Simulation summary

Compound	Case	Method	Result
the transition state in the aqueous cleavage of the Nb-N bond of NbO(OH)2-NHNbO(OH)2 (a cluster model of the oxidised surface of a nitride of Nb) by water	3 further explicit waters, in pure water, hydrolysis; at this point: Nb-N breaks	ωB97M-V/SMD//B3LYP-D4	Nb-N Wiberg bond order (bond to the leaving group) 0.07; intrinsic atomic orbital charge on the central Nb 1.89 e; intrinsic atomic orbital charge on the leaving N -0.91 e
first intermediate in the aqueous cleavage of the Nb-N bond of NbO(OH)2-NHNbO(OH)2 (a cluster model of the oxidised surface of a nitride of Nb) by HF2⁻	3 further explicit waters, etchant at 1 mol/L, a path on which the metal first binds the new group; at this point: with the bond whole and a new group other than water on the metal	ωB97M-V/SMD//B3LYP-D4	Nb-N Wiberg bond order (bond to the leaving group) 0.50; intrinsic atomic orbital charge on the central Nb 1.85 e; intrinsic atomic orbital charge on the leaving N -0.97 e; Nb-F Wiberg bond order (new bond) 0.52
the second intermediate in the aqueous cleavage of the Nb-N bond of NbO(OH)2-NHNbO(OH)2 (a cluster model of the oxidised surface of a nitride of Nb) by H2O2 (keeping its O-O bond)	3 further explicit waters, etchant at 1 mol/L, a path on which the metal first binds the new group; at this point: with the bond whole and a new group other than water on the metal	ωB97M-V/SMD//B3LYP-D4	Nb-N Wiberg bond order (bond to the leaving group) 0.46; intrinsic atomic orbital charge on the central Nb 1.83 e; intrinsic atomic orbital charge on the leaving N -0.96 e
the first transition state in the aqueous cleavage of the Nb-N bond of NbO(OH)2-NHNbO(OH)2 (a cluster model of the oxidised surface of a nitride of Nb) by HF2⁻	3 further explicit waters, etchant at 1 mol/L, a path on which the metal first binds the new group; at this point: Nb-F forms	ωB97M-V/SMD//B3LYP-D4	Nb-N Wiberg bond order (bond to the leaving group) 0.51; intrinsic atomic orbital charge on the central Nb 1.77 e; intrinsic atomic orbital charge on the leaving N -0.97 e; Nb-F Wiberg bond order (forming bond) 0.04
aqueous-phase NbO(OH)2-NHNbO(OH)2	initial state, bond at the dash not yet attacked	ωB97M-V/SMD//B3LYP-D4	Nb-N Wiberg bond order (bond to the leaving group) 0.88; intrinsic atomic orbital charge on the central Nb 1.85 e; intrinsic atomic orbital charge on the leaving N -1.02 e; HOMO energy -10.074 eV; LUMO energy (may be a diffuse state) 0.548 eV